Computed values

We ran optB88-vdW//rev-vdW-DF2 on the decomposition of surface-bound H<sub>2</sub> to 2 surface-bound hydrogen atoms on Mo(110) already carrying 8.9 Cl per nm² (supercell area of 1.12 nm²) (remark: not checked against measurements; the layer rearranges into a higher form than its reference, and a lower one may exist) and found that its reaction energy (each species adsorbed separately) is -0.22 eV.
We ran HSE06 on r2SCAN geometries on an interstitial Sr impurity in hydrogenated silicon carbonitride dielectric (amorphous SiCN:H, [H] = 39 at.%) (mean over the most stable site of each cell) (remark: not checked against measurements; the glass is a bond-switching model; a charge between them is left out, as it didn't stay on the guest) and found that its transition level above valence band (+2/0) is 2.11 eV.
When Ge–H bond cleavage by H2O in the GeH<sub>2</sub>(SiH<sub>3</sub>)–H cluster model of SiGe in aqueous solution (microsolvated by 3 additional waters, in pure water, direct adduct-free channel) is calculated with ωB97M-V/SMD//B3LYP-D4 (remark: this method missed its lab check), the electronic energy of the reactant complex relative to the separated reactants is -17.0 kJ/mol, the electronic energy of the transition state relative to the separated reactants (Ge-O forms, Ge-H breaks and 4 H transfers) is 151.3 kJ/mol and the electronic energy of the product complex relative to the separated reactants is 2.7 kJ/mol.
We ran r2SCAN-D4//ωB97X-D3(BJ) on the gas-phase bond fission of MoH(CO)5 yielding Mo(CO)5 + H (remark: not checked against measurements) and found that its bond dissociation energy at 0 K is 1.50 eV.
When Al/Co-terminated CoAl(110) with one Al atom 4.1 Å below the surface replaced by Cl is calculated with rev-vdW-DF2, the height of Cl above the clean surface's top atoms is -3.79 Å, the displacement of Cl from the lattice site is 0.44 Å, the distance from Cl to the nearest Co is 2.18 Å, the distance from Cl to the nearest Al is 2.59 Å, the Bader charge of Cl is -0.64 e and the largest displacement of a host atom is 0.19 Å.
We ran LAK on r2SCAN geometries on a Zn atom (bonded to 4 O; 3.17 Å from the defect) at an O vacancy holding one H (charge +1; as H on metal; the missing O was bonded to 3 Ga; nearest metals Ga at 1.7 Å, Ga at 1.8 Å, Ga at 2.2 Å, Ga at 3.5 Å and Ga at 3.5 Å) in amorphous oxide of Ga and Zn in the atomic ratio 5:1 (remark: such values missed their lab check; a learned potential made the glass) and found that its quadrupole coupling C_Q of ⁶⁷Zn is 44.7 MHz.
When the gas-phase ligand exchange Rh(CH2CHCH2)3 + AlH3 → RhH(CH2CHCH2)2 + AlH2(CH2CHCH2) is calculated with ωB97M-V//ωB97X-D3(BJ) (remark: not checked against measurements; one step's saddle wasn't found in DFT), the transition-state enthalpy at 298 K (relative to the separated reactants, singlet path, step 1 of 2) is -10.4 kJ/mol.
We ran DFT-PBEsol on cubic zinc-blende AlN with 16.7% of the cations substituted by Zn and 16.7% by Si (0 GPa, Al<sub>32</sub>Zn<sub>8</sub>Si<sub>8</sub>N<sub>48</sub> quasirandom supercell, single configuration) (remark: the same calculation in HSE06 missed its lab check) and found that its theoretical band gap (counting any defect levels) is 2.41 eV.
When Si at the fcc Rh Σ5 (310)[001] symmetric tilt GB (Γ = 1/0.91 atoms/nm²) is calculated with DFT-PBEsol (remark: the same calculation in r2SCAN missed its lab check), the segregation energy from a substitutional site in bulk Rh (negative if bound) (most stable site) is -0.70 eV.
When polar orthorhombic (Pca21) HfO2 with Gd on 6.25% of the cation sites, Ce on 3.12% of the cation sites and compensating vacancies on 1.56% of the O sites (stress-free, one quasi-random Hf29Gd2CeO63 cell, single domain, axis 1 the long one and 3 along the polarization as counted from fluorite) is calculated with DFT (LDA) (remark: not checked against measurements), the piezoelectric constant e33 is -1.41 C/m², the piezoelectric constant e31 is -0.92 C/m², the piezoelectric constant e32 is -1.36 C/m², the piezoelectric constant e15 is -0.06 C/m² and the piezoelectric constant e24 is 0.71 C/m².
When gaseous WBr3⁻ (anion of: tungsten tribromide) is calculated with ωB97M-V//ωB97X-D3(BJ), the ground-state spin multiplicity is 5.
When the reaction H2S(g) → SH* + H* (dissociative adsorption) at two atoms of one trimer (bare As and bare As) on InAs(111)B-2×2 free of foreign adsorbates (1.92 nm² supercell) is calculated with ωB97M-V//r2SCAN+rVV10 (remark: r2SCAN+rVV10 missed its lab check on barriers; other bonds change too), the reverse barrier is 0.60 eV.